Relaxed structures from a DFT study of an adlayer of HfCp on Hf/N-terminated HfN(100)

They can include metastable forms and reference structures, such as a clean host or a free molecule. Learned potentials proposed many of the starting structures, and made any amorphous part.

A slab (C20H20Hf64N60), relaxed in rev-vdW-DF2 with the first 60 atoms held:
164
Lattice="13.205 0 0 -6.2141 11.6514 0 0 0 27.5" pbc="T T F"
N 0.01 0 6
Hf 8.166 0.388 6
N 3.117 0.777 6
Hf 11.273 1.165 6
N 6.224 1.554 6
Hf 1.175 1.942 6
N 9.331 2.33 6
Hf 4.282 2.719 6
N -0.767 3.107 6
Hf 7.389 3.495 6
N 2.34 3.884 6
Hf 10.496 4.272 6
N 5.447 4.661 6
Hf 0.398 5.049 6
N 8.554 5.437 6
Hf 3.505 5.826 6
N -1.544 6.214 6
Hf 6.613 6.603 6
N 1.563 6.991 6
Hf -3.485 7.379 6
N 4.671 7.768 6
Hf -0.378 8.156 6
N 7.778 8.544 6
Hf 2.729 8.933 6
N -2.32 9.321 6
Hf 5.836 9.71 6
N 0.787 10.098 6
Hf -4.262 10.486 6
N 3.894 10.875 6
Hf -1.155 11.263 6
Hf 0.01 0 8.265
N 8.166 0.388 8.265
Hf 3.117 0.777 8.265
N 11.273 1.165 8.265
Hf 6.224 1.554 8.265
N 1.175 1.942 8.265
Hf 9.331 2.33 8.265
N 4.282 2.719 8.265
Hf -0.767 3.107 8.265
N 7.389 3.495 8.265
Hf 2.34 3.884 8.265
N 10.496 4.272 8.265
Hf 5.447 4.661 8.265
N 0.398 5.049 8.265
Hf 8.554 5.437 8.265
N 3.505 5.826 8.265
Hf -1.544 6.214 8.265
N 6.613 6.603 8.265
Hf 1.563 6.991 8.265
N -3.485 7.379 8.265
Hf 4.671 7.768 8.265
N -0.378 8.156 8.265
Hf 7.778 8.544 8.265
N 2.729 8.933 8.265
Hf -2.32 9.321 8.265
N 5.836 9.71 8.265
Hf 0.787 10.098 8.265
N -4.262 10.486 8.265
Hf 3.894 10.875 8.265
N -1.155 11.263 8.265
Hf 8.172 0.371 10.523
Hf 11.279 1.148 10.525
Hf 1.175 1.942 10.537
Hf 4.276 2.736 10.525
Hf 7.383 3.513 10.523
Hf 10.483 4.28 10.522
Hf 0.417 5.053 10.526
Hf -3.503 7.375 10.522
N 4.671 7.768 10.517
Hf -0.361 8.16 10.522
Hf -4.281 10.482 10.526
Hf -1.142 11.255 10.522
N 0.013 0.004 10.577
N 3.124 0.771 10.565
N 6.225 1.559 10.564
N 9.33 2.325 10.564
N -0.774 3.112 10.565
N 2.337 3.88 10.576
N 5.446 4.662 10.576
N 8.552 5.437 10.571
Hf 3.499 5.819 10.591
N -1.538 6.217 10.561
Hf 6.617 6.597 10.591
N 1.566 6.994 10.575
N 7.775 8.542 10.575
Hf 2.724 8.938 10.591
N -2.326 9.318 10.561
Hf 5.842 9.716 10.591
N 0.79 10.098 10.57
N 3.895 10.873 10.576
Hf 3.136 0.762 12.701
Hf 6.227 1.535 12.7
Hf 9.328 2.348 12.7
Hf -0.786 3.122 12.701
Hf -1.558 6.213 12.697
Hf -2.306 9.322 12.698
Hf 0.023 0.03 12.801
N 8.161 0.42 12.82
N 11.266 1.2 12.83
N 1.175 1.941 12.829
N 4.288 2.684 12.83
N 7.394 3.463 12.82
Hf 2.327 3.854 12.8
N 10.501 4.269 12.847
Hf 5.458 4.587 12.823
N 0.369 5.041 12.821
Hf 8.581 5.428 12.79
N 3.489 5.817 12.782
N 6.619 6.587 12.779
Hf 1.491 6.98 12.823
N -3.454 7.389 12.829
Hf 4.67 7.768 12.752
N -0.41 8.146 12.829
Hf 7.849 8.555 12.823
N 2.722 8.948 12.779
N 5.851 9.718 12.782
Hf 0.76 10.108 12.79
N -4.234 10.494 12.821
Hf 3.883 10.948 12.824
N -1.16 11.266 12.847
H 0.264 1.007 14.993
H 2.074 2.88 14.99
H 9.59 5.229 14.994
Hf 3.516 5.918 14.971
Hf 6.528 6.607 14.967
Hf 2.813 8.928 14.968
Hf 5.825 9.617 14.97
H -0.243 10.32 14.994
C -0.021 0.122 15.581
H 8.054 0.302 15.595
H 7.513 3.584 15.588
C 2.365 3.763 15.578
H 0.483 4.988 15.624
C 8.7 5.491 15.585
C 0.644 10.052 15.585
H -4.349 10.555 15.62
C 7.686 4.574 16.004
C 1.476 4.791 16.023
C -5.342 10.747 16.021
C 1.663 10.963 16.008
H 11.148 0.714 16.323
H 4.4 3.16 16.313
H 0.09 8.012 16.348
C 12.003 0.046 16.391
C 3.548 3.832 16.386
C 8.593 6.661 16.407
H -3.961 7.531 16.355
C 0.744 8.879 16.404
C 6.951 5.181 17.048
C 2.114 5.498 17.067
C 7.23 10.034 17.064
C 2.392 10.35 17.051
C 3.385 4.896 17.301
C 7.522 6.461 17.308
C 1.815 9.071 17.307
C 5.958 10.631 17.303
H 6.124 4.728 17.584
H 1.688 6.328 17.62
H 7.66 9.204 17.613
H 3.22 10.797 17.591
H 4.096 5.211 18.06
H 7.181 7.155 18.072
H 2.151 8.374 18.07
H 5.249 10.31 18.061

A slab (C20H20Hf64N60), relaxed in rev-vdW-DF2 with the first 60 atoms held:
164
Lattice="13.205 0 0 -6.2141 11.6514 0 0 0 27.5" pbc="T T F"
N 0.01 0 6
Hf 8.166 0.388 6
N 3.117 0.777 6
Hf 11.273 1.165 6
N 6.224 1.554 6
Hf 1.175 1.942 6
N 9.331 2.33 6
Hf 4.282 2.719 6
N -0.767 3.107 6
Hf 7.389 3.495 6
N 2.34 3.884 6
Hf 10.496 4.272 6
N 5.447 4.661 6
Hf 0.398 5.049 6
N 8.554 5.437 6
Hf 3.505 5.826 6
N -1.544 6.214 6
Hf 6.613 6.603 6
N 1.563 6.991 6
Hf -3.485 7.379 6
N 4.671 7.768 6
Hf -0.378 8.156 6
N 7.778 8.544 6
Hf 2.729 8.933 6
N -2.32 9.321 6
Hf 5.836 9.71 6
N 0.787 10.098 6
Hf -4.262 10.486 6
N 3.894 10.875 6
Hf -1.155 11.263 6
Hf 0.01 0 8.265
N 8.166 0.388 8.265
Hf 3.117 0.777 8.265
N 11.273 1.165 8.265
Hf 6.224 1.554 8.265
N 1.175 1.942 8.265
Hf 9.331 2.33 8.265
N 4.282 2.719 8.265
Hf -0.767 3.107 8.265
N 7.389 3.495 8.265
Hf 2.34 3.884 8.265
N 10.496 4.272 8.265
Hf 5.447 4.661 8.265
N 0.398 5.049 8.265
Hf 8.554 5.437 8.265
N 3.505 5.826 8.265
Hf -1.544 6.214 8.265
N 6.613 6.603 8.265
Hf 1.563 6.991 8.265
N -3.485 7.379 8.265
Hf 4.671 7.768 8.265
N -0.378 8.156 8.265
Hf 7.778 8.544 8.265
N 2.729 8.933 8.265
Hf -2.32 9.321 8.265
N 5.836 9.71 8.265
Hf 0.787 10.098 8.265
N -4.262 10.486 8.265
Hf 3.894 10.875 8.265
N -1.155 11.263 8.265
Hf 8.171 0.371 10.521
Hf 11.279 1.147 10.526
Hf 1.175 1.942 10.537
Hf 4.276 2.737 10.526
Hf 7.384 3.513 10.521
Hf 10.483 4.28 10.522
Hf 0.417 5.052 10.525
Hf -3.503 7.377 10.523
N 4.671 7.768 10.517
Hf -0.36 8.159 10.523
Hf -4.28 10.483 10.525
Hf -1.142 11.255 10.522
N 0.012 0.004 10.576
N 3.125 0.773 10.565
N 6.224 1.56 10.561
N 9.331 2.324 10.561
N -0.775 3.111 10.565
N 2.338 3.879 10.576
N 5.448 4.664 10.575
N 8.553 5.44 10.57
Hf 3.502 5.817 10.591
N -1.539 6.217 10.564
Hf 6.62 6.601 10.591
N 1.566 6.991 10.576
N 7.776 8.544 10.576
Hf 2.722 8.934 10.591
N -2.325 9.318 10.564
Hf 5.839 9.718 10.591
N 0.788 10.096 10.57
N 3.893 10.871 10.575
Hf 3.139 0.766 12.701
Hf 6.23 1.54 12.697
Hf 9.326 2.344 12.697
Hf -0.789 3.117 12.701
Hf -1.561 6.208 12.7
Hf -2.303 9.327 12.7
Hf 0.031 0.026 12.8
N 8.161 0.421 12.828
N 11.266 1.194 12.823
N 1.175 1.942 12.828
N 4.289 2.69 12.823
N 7.395 3.463 12.828
Hf 2.32 3.858 12.8
N 10.502 4.269 12.846
Hf 5.471 4.592 12.823
N 0.365 5.039 12.83
Hf 8.576 5.417 12.79
N 3.505 5.808 12.783
N 6.629 6.603 12.779
Hf 1.494 6.967 12.824
N -3.455 7.39 12.82
Hf 4.671 7.768 12.752
N -0.409 8.145 12.82
Hf 7.848 8.568 12.823
N 2.713 8.932 12.779
N 5.837 9.727 12.783
Hf 0.766 10.118 12.79
N -4.229 10.496 12.83
Hf 3.871 10.944 12.823
N -1.16 11.266 12.846
H 0.766 0.713 14.978
H 1.59 3.168 14.98
H 9.223 4.61 14.981
Hf 3.579 5.883 14.972
Hf 6.569 6.67 14.967
Hf 2.773 8.866 14.968
Hf 5.763 9.653 14.971
H 0.105 10.911 14.976
C 0.136 0.032 15.569
C 2.22 3.85 15.57
C 8.573 5.269 15.574
H -3.503 7.211 15.593
H -0.354 8.311 15.604
C 0.763 10.259 15.571
H 11.373 1.11 15.653
H 4.19 2.776 15.65
C 12.022 0.325 16.037
C 3.541 3.559 16.036
C 8.908 6.591 16.005
C 0.437 8.938 16.01
H 8.517 0.065 16.316
H 7.025 3.826 16.333
H 0.712 5.358 16.277
H -4.571 10.171 16.271
C 7.49 4.808 16.393
C 1.707 4.927 16.366
C -5.565 10.605 16.362
C 1.845 10.733 16.384
C 3.844 4.46 17.08
C 8.028 6.947 17.051
C 1.322 8.595 17.057
C 5.505 11.075 17.081
C 2.707 5.294 17.293
C 7.165 5.84 17.303
C 2.179 9.709 17.299
C 6.641 10.239 17.292
H 4.769 4.483 17.647
H 1.315 7.661 17.608
H 8.042 7.885 17.596
H 4.582 11.053 17.65
H 2.637 6.072 18.048
H 6.712 9.46 18.046
H 6.393 5.81 18.067
H 2.951 9.749 18.062

A slab (C25H25Hf65N60), relaxed in rev-vdW-DF2 with the first 60 atoms held:
175
Lattice="13.205 0 0 -6.2141 11.6514 0 0 0 27.5" pbc="T T F"
N 0.01 0 6
Hf 8.166 0.388 6
N 3.117 0.777 6
Hf 11.273 1.165 6
N 6.224 1.554 6
Hf 1.175 1.942 6
N 9.331 2.33 6
Hf 4.282 2.719 6
N -0.767 3.107 6
Hf 7.389 3.495 6
N 2.34 3.884 6
Hf 10.496 4.272 6
N 5.447 4.661 6
Hf 0.398 5.049 6
N 8.554 5.437 6
Hf 3.505 5.826 6
N -1.544 6.214 6
Hf 6.613 6.603 6
N 1.563 6.991 6
Hf -3.485 7.379 6
N 4.671 7.768 6
Hf -0.378 8.156 6
N 7.778 8.544 6
Hf 2.729 8.933 6
N -2.32 9.321 6
Hf 5.836 9.71 6
N 0.787 10.098 6
Hf -4.262 10.486 6
N 3.894 10.875 6
Hf -1.155 11.263 6
Hf 0.01 0 8.265
N 8.166 0.388 8.265
Hf 3.117 0.777 8.265
N 11.273 1.165 8.265
Hf 6.224 1.554 8.265
N 1.175 1.942 8.265
Hf 9.331 2.33 8.265
N 4.282 2.719 8.265
Hf -0.767 3.107 8.265
N 7.389 3.495 8.265
Hf 2.34 3.884 8.265
N 10.496 4.272 8.265
Hf 5.447 4.661 8.265
N 0.398 5.049 8.265
Hf 8.554 5.437 8.265
N 3.505 5.826 8.265
Hf -1.544 6.214 8.265
N 6.613 6.603 8.265
Hf 1.563 6.991 8.265
N -3.485 7.379 8.265
Hf 4.671 7.768 8.265
N -0.378 8.156 8.265
Hf 7.778 8.544 8.265
N 2.729 8.933 8.265
Hf -2.32 9.321 8.265
N 5.836 9.71 8.265
Hf 0.787 10.098 8.265
N -4.262 10.486 8.265
Hf 3.894 10.875 8.265
N -1.155 11.263 8.265
Hf 8.171 0.369 10.515
Hf 11.28 1.151 10.511
Hf 1.184 1.935 10.531
N 9.33 2.326 10.547
Hf 4.262 2.721 10.531
Hf 7.382 3.511 10.516
Hf 10.487 4.28 10.514
Hf 0.422 5.057 10.519
N 8.554 5.44 10.543
Hf -3.495 7.383 10.521
N 4.672 7.769 10.531
Hf -0.374 8.165 10.531
N 0.782 10.096 10.55
Hf -1.164 11.248 10.508
N 0.02 0.003 10.582
N 3.115 0.764 10.604
N 6.217 1.551 10.56
N -0.766 3.112 10.566
N 2.338 3.882 10.571
N 5.445 4.657 10.585
Hf 3.506 5.821 10.597
N -1.537 6.216 10.568
Hf 6.616 6.603 10.594
N 1.567 6.999 10.584
N 7.783 8.55 10.553
Hf 2.733 8.933 10.602
N -2.327 9.319 10.603
Hf 5.843 9.72 10.576
Hf -4.267 10.485 10.586
N 3.897 10.872 10.572
Hf 6.244 1.547 12.683
Hf 9.327 2.342 12.682
Hf -0.785 3.132 12.701
Hf -1.554 6.204 12.7
N 5.83 9.737 12.745
N -1.143 11.267 12.732
Hf -0.011 0.092 12.841
N 8.166 0.428 12.831
Hf 3.129 0.777 12.847
N 11.264 1.209 12.814
N 1.161 1.974 12.804
N 4.293 2.684 12.824
N 7.388 3.472 12.822
Hf 2.325 3.863 12.801
N 10.509 4.266 12.831
Hf 5.462 4.598 12.821
N 0.367 5.043 12.819
Hf 8.588 5.404 12.753
N 3.506 5.823 12.791
Hf 1.505 6.972 12.83
N -3.447 7.347 12.786
Hf 4.673 7.757 12.789
N -0.386 8.151 12.842
Hf 7.819 8.494 12.814
N 2.722 8.939 12.846
Hf -2.307 9.298 12.848
Hf 0.8 10.126 12.753
N -4.261 10.481 12.806
Hf 3.867 10.965 12.811
N 6.644 6.559 12.851
H 9.31 4.599 14.73
H 0.182 10.865 14.748
H -1.333 9.844 14.841
H 4.349 0.795 14.884
Hf 5.829 9.678 14.937
H 1.897 2.885 14.955
Hf 3.487 5.829 14.975
Hf -4.511 10.377 15.049
Hf 6.571 6.73 15.106
Hf 2.898 8.913 15.093
C 3.617 0.049 15.264
C -2.247 10.238 15.296
C 8.58 5.13 15.361
C 0.839 10.236 15.372
H -0.165 8.218 15.511
C 2.312 3.712 15.554
H 7.019 3.551 15.698
H 0.512 5.018 15.879
H -3.457 6.966 15.902
C 0.518 8.953 15.93
C 7.478 4.485 16.01
H 4.374 2.957 16.052
C 8.935 6.282 16.134
H 8.341 0.248 16.151
C 1.526 4.745 16.163
C 3.566 3.656 16.253
C 1.742 10.89 16.276
C 2.907 0.308 16.518
C -2.678 9.74 16.592
H 2.52 1.276 16.826
C 6.011 8.469 16.822
C 4.7 9.202 16.881
H -2.524 8.726 16.958
C 7.071 9.514 16.991
C 1.242 8.818 17.133
C 5.024 10.606 17.145
C 3.555 4.66 17.245
C 7.155 5.242 17.156
C 2.3 5.335 17.187
C 8.072 6.335 17.238
C 6.405 10.77 17.231
H 4.31 11.425 17.193
C -3.276 10.794 17.307
H 13.121 0.076 17.377
H 6.024 7.544 17.413
H 3.885 8.654 17.37
H 8.047 9.248 17.391
C 1.95 10.031 17.362
H 1.987 6.134 17.85
H 1.201 7.967 17.805
H 6.39 4.998 17.886
H 4.347 4.871 17.956
H 8.083 7.093 18.017
H 2.584 10.236 18.221
H -3.74 10.702 18.289

A slab (C25H25Hf65N60), relaxed in rev-vdW-DF2 with the first 60 atoms held:
175
Lattice="13.205 0 0 -6.2141 11.6514 0 0 0 27.5" pbc="T T F"
N 0.01 0 6
Hf 8.166 0.388 6
N 3.117 0.777 6
Hf 11.273 1.165 6
N 6.224 1.554 6
Hf 1.175 1.942 6
N 9.331 2.33 6
Hf 4.282 2.719 6
N -0.767 3.107 6
Hf 7.389 3.495 6
N 2.34 3.884 6
Hf 10.496 4.272 6
N 5.447 4.661 6
Hf 0.398 5.049 6
N 8.554 5.437 6
Hf 3.505 5.826 6
N -1.544 6.214 6
Hf 6.613 6.603 6
N 1.563 6.991 6
Hf -3.485 7.379 6
N 4.671 7.768 6
Hf -0.378 8.156 6
N 7.778 8.544 6
Hf 2.729 8.933 6
N -2.32 9.321 6
Hf 5.836 9.71 6
N 0.787 10.098 6
Hf -4.262 10.486 6
N 3.894 10.875 6
Hf -1.155 11.263 6
Hf 0.01 0 8.265
N 8.166 0.388 8.265
Hf 3.117 0.777 8.265
N 11.273 1.165 8.265
Hf 6.224 1.554 8.265
N 1.175 1.942 8.265
Hf 9.331 2.33 8.265
N 4.282 2.719 8.265
Hf -0.767 3.107 8.265
N 7.389 3.495 8.265
Hf 2.34 3.884 8.265
N 10.496 4.272 8.265
Hf 5.447 4.661 8.265
N 0.398 5.049 8.265
Hf 8.554 5.437 8.265
N 3.505 5.826 8.265
Hf -1.544 6.214 8.265
N 6.613 6.603 8.265
Hf 1.563 6.991 8.265
N -3.485 7.379 8.265
Hf 4.671 7.768 8.265
N -0.378 8.156 8.265
Hf 7.778 8.544 8.265
N 2.729 8.933 8.265
Hf -2.32 9.321 8.265
N 5.836 9.71 8.265
Hf 0.787 10.098 8.265
N -4.262 10.486 8.265
Hf 3.894 10.875 8.265
N -1.155 11.263 8.265
Hf 8.176 0.37 10.514
Hf 11.279 1.152 10.513
Hf 1.177 1.924 10.518
Hf 4.278 2.708 10.524
Hf 7.387 3.512 10.519
Hf 10.487 4.287 10.519
N 5.437 4.656 10.549
Hf 0.396 5.069 10.522
Hf 3.509 5.839 10.52
N 4.668 7.772 10.546
Hf -0.371 8.158 10.511
N 7.778 8.547 10.535
Hf -1.153 11.244 10.527
N 3.123 0.77 10.554
N 6.23 1.547 10.551
N 9.329 2.33 10.562
N -0.765 3.112 10.562
N 2.335 3.887 10.559
N 8.552 5.442 10.588
N -1.543 6.221 10.592
Hf 6.609 6.6 10.592
N 1.57 6.999 10.603
Hf -3.486 7.376 10.597
Hf 2.73 8.934 10.571
N -2.32 9.312 10.589
Hf 5.831 9.718 10.576
N 0.793 10.095 10.603
Hf -4.26 10.487 10.608
N 3.892 10.868 10.585
N -6.204 11.646 10.575
Hf 6.247 1.541 12.68
Hf 9.334 2.337 12.702
Hf -0.774 3.123 12.698
Hf 2.321 3.883 12.69
N -0.359 8.155 12.708
N 5.842 9.74 12.744
Hf 0.015 0.094 12.82
N 8.158 0.422 12.82
Hf 3.131 0.804 12.765
N 11.272 1.208 12.817
N 1.173 1.98 12.831
N 4.28 2.712 12.795
N 7.39 3.466 12.832
N 10.5 4.242 12.822
Hf 5.423 4.616 12.751
Hf 8.548 5.376 12.825
N 3.481 5.78 12.771
Hf -1.548 6.19 12.796
N 6.582 6.553 12.847
N -3.496 7.363 12.792
Hf 4.655 7.719 12.797
Hf 7.785 8.525 12.799
N 2.735 8.928 12.801
Hf -2.264 9.308 12.827
N -4.236 10.499 12.845
Hf 3.882 10.967 12.837
N -1.131 11.26 12.819
N 0.395 5.048 12.86
Hf 1.557 6.966 12.86
Hf 0.806 10.115 12.868
H 5.307 3.498 14.724
H 3.608 1.752 14.782
H 0.321 7.027 14.846
H -0.333 9.437 14.892
Hf 5.907 9.698 14.938
Hf -3.554 7.335 15.002
Hf 6.469 6.738 15.107
Hf 2.999 8.932 15.052
Hf -4.307 10.419 15.075
C 1.079 7.73 15.234
C 0.714 9.215 15.208
C 3.277 0.905 15.403
C 5.492 4.364 15.375
H 3.486 5.372 15.448
H -0.802 5.552 15.387
H -1.137 11.229 15.42
H 10.107 4.247 15.842
C 4.466 5.214 15.894
C -1.66 5.961 15.928
C -2.083 11.511 15.869
H 7.531 3.849 16.166
C 10.366 5.226 16.241
C 2.177 1.014 16.318
H 1.384 1.756 16.263
C 6.617 4.43 16.261
C 1.191 9.754 16.496
C 1.677 7.49 16.554
C -1.691 7.177 16.684
H -0.929 7.948 16.693
H 1.077 10.788 16.818
H 1.995 6.519 16.93
C 6.228 8.575 16.854
C 7.138 9.779 16.901
C 4.827 9.128 16.962
C -2.667 10.954 17.028
C 4.957 5.798 17.074
C 6.28 10.94 17.136
H 12.83 0.322 17.184
C 9.61 5.986 17.164
C 4.947 10.554 17.181
C 2.371 0.053 17.324
C 6.272 5.304 17.309
C 1.673 8.692 17.288
H 4.104 11.239 17.275
C -2.882 7.187 17.443
H 4.041 8.528 17.418
H -5.097 9.629 17.386
H 6.537 7.745 17.498
H 8.688 5.674 17.632
H -2.25 10.143 17.619
H 4.426 6.504 17.704
H -3.19 7.962 18.141
H 6.874 5.543 18.182
H -4.496 11.544 18.178
H 2.088 8.812 18.289

A slab (C25H25Hf65N60), relaxed in rev-vdW-DF2 with the first 60 atoms held:
175
Lattice="13.205 0 0 -6.2141 11.6514 0 0 0 27.5" pbc="T T F"
N 0.01 0 6
Hf 8.166 0.388 6
N 3.117 0.777 6
Hf 11.273 1.165 6
N 6.224 1.554 6
Hf 1.175 1.942 6
N 9.331 2.33 6
Hf 4.282 2.719 6
N -0.767 3.107 6
Hf 7.389 3.495 6
N 2.34 3.884 6
Hf 10.496 4.272 6
N 5.447 4.661 6
Hf 0.398 5.049 6
N 8.554 5.437 6
Hf 3.505 5.826 6
N -1.544 6.214 6
Hf 6.613 6.603 6
N 1.563 6.991 6
Hf -3.485 7.379 6
N 4.671 7.768 6
Hf -0.378 8.156 6
N 7.778 8.544 6
Hf 2.729 8.933 6
N -2.32 9.321 6
Hf 5.836 9.71 6
N 0.787 10.098 6
Hf -4.262 10.486 6
N 3.894 10.875 6
Hf -1.155 11.263 6
Hf 0.01 0 8.265
N 8.166 0.388 8.265
Hf 3.117 0.777 8.265
N 11.273 1.165 8.265
Hf 6.224 1.554 8.265
N 1.175 1.942 8.265
Hf 9.331 2.33 8.265
N 4.282 2.719 8.265
Hf -0.767 3.107 8.265
N 7.389 3.495 8.265
Hf 2.34 3.884 8.265
N 10.496 4.272 8.265
Hf 5.447 4.661 8.265
N 0.398 5.049 8.265
Hf 8.554 5.437 8.265
N 3.505 5.826 8.265
Hf -1.544 6.214 8.265
N 6.613 6.603 8.265
Hf 1.563 6.991 8.265
N -3.485 7.379 8.265
Hf 4.671 7.768 8.265
N -0.378 8.156 8.265
Hf 7.778 8.544 8.265
N 2.729 8.933 8.265
Hf -2.32 9.321 8.265
N 5.836 9.71 8.265
Hf 0.787 10.098 8.265
N -4.262 10.486 8.265
Hf 3.894 10.875 8.265
N -1.155 11.263 8.265
Hf 8.177 0.37 10.514
Hf 11.279 1.152 10.513
Hf 1.177 1.924 10.518
Hf 4.278 2.708 10.524
Hf 7.387 3.513 10.519
Hf 10.487 4.287 10.519
N 5.437 4.656 10.549
Hf 0.396 5.069 10.522
Hf 3.509 5.839 10.52
N 4.668 7.772 10.546
Hf -0.371 8.158 10.511
N 7.778 8.547 10.535
Hf -1.153 11.245 10.527
N 3.123 0.77 10.554
N 6.23 1.547 10.551
N 9.329 2.33 10.562
N -0.765 3.113 10.562
N 2.335 3.887 10.559
N 8.552 5.442 10.588
N -1.543 6.221 10.593
Hf 6.609 6.601 10.593
N 1.57 6.999 10.603
Hf -3.487 7.376 10.597
Hf 2.73 8.934 10.571
N -2.32 9.312 10.589
Hf 5.831 9.718 10.576
N 0.793 10.096 10.603
Hf -4.26 10.487 10.609
N 3.892 10.868 10.585
N -6.204 11.646 10.576
Hf 6.247 1.541 12.68
Hf 9.334 2.338 12.702
Hf -0.774 3.124 12.698
Hf 2.321 3.884 12.689
N -0.359 8.155 12.707
N 5.842 9.74 12.745
Hf 0.014 0.094 12.82
N 8.158 0.423 12.82
Hf 3.131 0.805 12.765
N 11.271 1.208 12.817
N 1.173 1.98 12.83
N 4.28 2.713 12.794
N 7.391 3.467 12.832
N 10.5 4.242 12.823
Hf 5.423 4.616 12.751
Hf 8.549 5.377 12.827
N 3.481 5.78 12.771
Hf -1.547 6.19 12.794
N 6.582 6.553 12.848
N -3.495 7.364 12.793
Hf 4.655 7.719 12.797
Hf 7.785 8.525 12.799
N 2.735 8.928 12.801
Hf -2.264 9.308 12.827
N -4.236 10.5 12.845
Hf 3.882 10.967 12.837
N -1.131 11.261 12.819
N 0.394 5.048 12.861
Hf 1.556 6.966 12.86
Hf 0.806 10.116 12.868
H 5.304 3.499 14.722
H 3.604 1.757 14.78
H 0.314 7.032 14.848
H -0.332 9.444 14.892
Hf 5.907 9.697 14.939
Hf -3.551 7.339 15.004
Hf 6.469 6.736 15.107
Hf 2.998 8.931 15.052
Hf -4.308 10.421 15.074
C 1.073 7.733 15.237
C 0.713 9.218 15.209
C 3.273 0.91 15.402
C 5.488 4.365 15.374
H 3.483 5.374 15.444
H -0.808 5.561 15.432
H -1.139 11.236 15.423
H 10.096 4.266 15.893
C 4.462 5.215 15.891
C -2.085 11.518 15.87
C -1.665 5.976 15.969
H 7.525 3.846 16.17
C 2.172 1.018 16.316
H 1.377 1.758 16.259
C 6.611 4.428 16.263
C 10.356 5.25 16.28
C 1.193 9.758 16.495
C 1.672 7.494 16.556
C -1.7 7.204 16.703
H -0.935 7.972 16.708
H 1.082 10.793 16.816
H 1.988 6.522 16.932
C 6.229 8.572 16.854
C 7.138 9.777 16.902
C 4.829 9.124 16.963
C -2.67 10.962 17.029
C 4.95 5.795 17.073
C 6.278 10.937 17.137
H 12.827 0.319 17.185
C 9.592 6.027 17.184
C 4.946 10.549 17.183
C 2.366 0.059 17.324
C 6.263 5.3 17.312
C 1.673 8.696 17.288
H 4.102 11.232 17.278
H 4.042 8.523 17.416
H -5.097 9.63 17.386
C -2.898 7.23 17.452
H 6.54 7.741 17.497
H 8.666 5.726 17.649
H -2.252 10.153 17.623
H 4.418 6.502 17.704
H -3.21 8.015 18.136
H 6.862 5.535 18.188
H -4.501 11.55 18.177
H 2.089 8.817 18.288
